Formula & Symmetry & System & Method & Remark & Result \\
\hline
antiperovskite MgCo₃C & - & Pb at the Mg position (Pb(Mg)), 1 out of 8 & DFT (r2SCAN) & - & a 3.788 angstrom; mean distance between the dopant and its 12 nearest neighbours 2.696 angstrom; relative variation of the volume per atom 2.694 % \\
orthorhombic ZrIrP & Pnma & - & DFT (r2SCAN) & - & a 6.528 angstrom; lattice parameter b 3.830 angstrom; cell length c 7.380 angstrom \\
hexagonal WAl₅ & P6₃22 & Re at the Al position (Re(Al)) (site 2 of 3), doped with 10% rhenium & DFT (r2SCAN) & - & a 4.809 angstrom; cell length c 8.980 angstrom; mean distance between the dopant and its 12 nearest neighbours 2.751 angstrom; relative variation of the volume per atom -0.775 % \\
cubic RhCoAl₂ & Fm-3m & - & DFT (r2SCAN) & - & a 5.819 angstrom; ρ_calc 7.275 g/cm3; mean nearest-neighbour (NN) spacing 2.520 angstrom; shortest interatomic distance 2.520 angstrom \\
Pb3Zr2TiO9 & Cm & Sn substituting for Zr, 1 in 6 & DFT (r2SCAN) & - & a 5.753 angstrom; lattice parameter b 17.25 angstrom; cell length c 4.210 angstrom; mean distance between the dopant and its 6 nearest neighbours 2.071 angstrom; relative variation of the volume per atom -0.761 % \\
trigonal Ga₂Al₄N₃As₃ & P3m1 & Si at the Al position (Si(Al)) (next to 4 As), 1 out of 12 & DFT (r2SCAN) & - & a 3.561 angstrom; cell length c 17.69 angstrom; mean distance between the dopant and its 4 nearest neighbours 2.294 angstrom; relative variation of the volume per atom -0.116 % \\
hexagonal CoNi₁₃Ge₂ & P-6m2 & - & DFT (r2SCAN) & - & a 4.956 angstrom; cell length c 8.145 angstrom \\
tetragonal ordered Cd₀.₅Zn₀.₅I₂ & P-4m2 & - & r²SCAN+D3(BJ) & - & a 4.257 angstrom; cell length c 12.76 angstrom \\
cubic Fr₂TaCl₆ & Fm-3m & S at the Cl position (S(Cl)), 1 out of 24 & DFT (r2SCAN) & - & a 10.57 angstrom; average distance from the impurity site to its closest neighbour 2.207 angstrom; relative variation of the volume per atom 0.463 % \\
monoclinic wolframite ScNbO₄ & - & In at the Sc position (In(Sc)), 1 out of 4 & hybrid DFT (HSE06) & - & a 4.817 angstrom; lattice parameter b 5.708 angstrom; cell length c 5.097 angstrom; mean distance between the dopant and its 6 nearest neighbours 2.159 angstrom; relative variation of the volume per atom 1.054 % \\
rhombohedral LiLa₂FeO₆ & R-3 & Ti at the Fe position (Ti(Fe)), 1 out of 4 & DFT (r2SCAN) & not the ground state & a 5.494 angstrom; cell length c 13.09 angstrom; mean distance between the dopant and its 6 nearest neighbours 1.938 angstrom; relative variation of the volume per atom 1.742 % \\
monoclinic Ca₂FeIrO₆ & C2/m & - & DFT (r2SCAN) & not the ground state & a 9.369 angstrom; lattice parameter b 5.450 angstrom; cell length c 5.497 angstrom \\
monoclinic Pt₅PdCu₆ & P2/m & Ag at the Pt position (Ag(Pt)) (next to 8 Cu and 4 Pt), 1 out of 10 & DFT (PBEsol) & - & a 4.452 angstrom; lattice parameter b 5.502 angstrom; cell length c 6.530 angstrom; mean distance between the dopant and its 12 nearest neighbours 2.677 angstrom; relative variation of the volume per atom 0.322 % \\
In2Al3PSb4 & Imm2 & Sn substituting for Sb (site 2 of 4), 1 in 20 & DFT (r2SCAN) & - & a 4.366 angstrom; lattice parameter b 4.339 angstrom; cell length c 31.18 angstrom; mean distance between the dopant and its 4 nearest neighbours 2.701 angstrom; relative variation of the volume per atom 0.031 % \\
cubic In₂Ge₂O₇ & Fd-3m & Li at the Ge position (Li(Ge)), 1 out of 8 & DFT (r2SCAN) & - & a 9.779 angstrom; mean distance between the dopant and its 6 nearest neighbours 2.076 angstrom; relative variation of the volume per atom 1.260 % \\
triclinic Ta₂MnSe₄ & P-1 & - & DFT (PBEsol) & - & a 3.422 angstrom; lattice parameter b 6.267 angstrom; cell length c 7.107 angstrom \\
alpha-PbO2-type GeO₂ & - & Se at the Ge position (Se(Ge)), 1 out of 8 & DFT (r2SCAN) & - & a 4.369 angstrom; lattice parameter b 5.363 angstrom; cell length c 4.843 angstrom; mean distance between the dopant and its 6 nearest neighbours 2.003 angstrom; relative variation of the volume per atom 3.606 % \\
tetragonal ZrPtPd₂ & P4/mmm & Hf at the Zr position (Hf(Zr)), 1 out of 8 & DFT (r2SCAN) & - & a 3.982 angstrom; cell length c 4.047 angstrom; mean distance between the dopant and its 12 nearest neighbours 2.825 angstrom; relative variation of the volume per atom -0.151 % \\
tetragonal NaLiS & P4/nmm & Pb at the Na position (Pb(Na)), doped with 12.5% lead & DFT (r2SCAN) & - & a 4.020 angstrom; cell length c 6.766 angstrom; mean distance between the dopant and its 9 nearest neighbours 3.020 angstrom; relative variation of the volume per atom 4.646 % \\
tetragonal Ag₄TiSe₄ & I-42m & vanadium at the Ti position, 1 out of 4 & DFT (r2SCAN) & - & a 6.218 angstrom; cell length c 11.55 angstrom; mean distance between the dopant and its 4 nearest neighbours 2.420 angstrom; relative variation of the volume per atom -0.399 % \\
karrooite (MgTi2O5) & Cmcm & P substituting for O (next to 1 Mg and 3 Ti), 1 in 30 & hybrid DFT (HSE06) & - & a 3.777 angstrom; lattice parameter b 9.822 angstrom; cell length c 10.04 angstrom; mean distance between the dopant and its 4 nearest neighbours 2.431 angstrom; relative variation of the volume per atom 3.272 % \\
SrHfO3 & Pnma & Ca substituting for Hf, 1 in 8 & DFT (r2SCAN) & - & a 5.836 angstrom; lattice parameter b 8.226 angstrom; cell length c 5.792 angstrom; mean distance between the dopant and its 6 nearest neighbours 2.235 angstrom; relative variation of the volume per atom 1.824 % \\
Ni3O4 & I41/amd & - & DFT (PBEsol) & doubtful & a 5.678 angstrom; cell length c 8.026 angstrom \\
cubic Hf₂Ir & Fd-3m & Sc at the Hf position (Sc(Hf)) (6-fold site), 1 out of 16 & DFT (r2SCAN) & - & a 12.34 angstrom; mean distance between the dopant and its 6 nearest neighbours 2.815 angstrom; relative variation of the volume per atom -0.191 % \\